According to r²SCAN, a thin (101̄1)-oriented layer of SrZn₂ (ca. 14 Å thick, outermost strontium exchanged for barium) has a D(E) averaged from about 0.2 eV below to about 0.2 eV above EF of 0.817 states/eV per atom.
When undoped TiO2 (rutile, P42/mnm) is measured, the band gap is 3.0 eV. At the LDA+U level, a Ni_Ti center in rutile (titanium(IV) oxide) (1 out of 16) shows a calculated largest energy gap near the Fermi level of 1.030 eV and a calculated energy of the lowest unoccupied state relative to the highest occupied state of 0.566 eV.
According to rMS-RPBEl, the (101) surface of LaSc5Rh4 [P4/mmm] (12.6 Å film) has an electron work function of 3.27 eV.
At the EV93 level, the BaMgBiH(1 0 0) surface [P4/nmm] (d_slab = 4.7 Å) shows a VBM depth below vacuum of 2.70 eV.
At the BEEF-vdW level, a Zn_Ga center in Y₅Ir₂Ga [Fmmm] (1 out of 4) shows a D(E) averaged from about 0.4 eV below to about 0.4 eV above EF of 0.943 states/eV per atom.
According to HSE, ZrCo₂Ni₄ [I4/mmm] has a net spin moment of 0.70 μB per atom.
At the HSE level, the (010) surface of SrAu2SiSe4 [I222] (11.6 Å film) shows a VBM depth below vacuum of 5.84 eV.
At the vdW-DF3-opt2 level, Ba₂AlTe₄ [P2₁/m] (remark: doubtful: the k-points may have missed a band edge, or a crossing of bands) shows a D(E) averaged from about 0.4 eV below to about 0.4 eV above EF of 0.050 states/eV per atom.
At the r²SCAN level, a Zr_Ti× center in HfZrTi₂N₄ [R3̄m] (32-atom supercell, referenced to the pure elements) shows a formation energy of 0.16 eV.
At the HISS level, the Fe₄Pt₄Ni(1 0 0) surface [I4/mmm] (d_slab = 12.1 Å) shows an electron work function of 4.49 eV.
At the HSE level, Ge substituting for In (site 1 of 2) in MgIn2Se4 [I-4] (1 in 10) shows a calculated largest energy gap near the Fermi level of 1.449 eV, a calculated energy of the lowest unoccupied state relative to the highest occupied state of 0.446 eV, a total magnetic moment per cell of 1 μB and a max. atomic spin moment ms of 0.152 μB.
According to GGA-PBEsol, Mg₃BeTe₄ [P4̄3m] has a conduction-band effective mass of 0.18 mₑ.
According to r²SCAN, the SrLaAgSTe₂(0 1 0) surface [Cmcm] (d_slab = 14.4 Å) has a calculated band gap of 1.56 eV.
At the GGA-PBEsol level, Cs₂Ti₂TeSe₃ [P1] shows a speed of sound (longitudinal, polycrystalline) of 2.319 km s⁻¹, a transverse sound velocity vt of the polycrystalline aggregate of 1.229 km s⁻¹ and a Debye temperature ΘD from the average sound velocity of 124.3 K.
At the GGA-PBEsol level, the (001) surface of TaSn [P213] (13.5 Å film) shows a surface energy σ of 1.56 J/m².
At the HSE level, Ga4PAsSb2 [Amm2] shows a calculated largest energy gap near the Fermi level of 0.712 eV and a calculated energy of the lowest unoccupied state relative to the highest occupied state of 0.712 eV.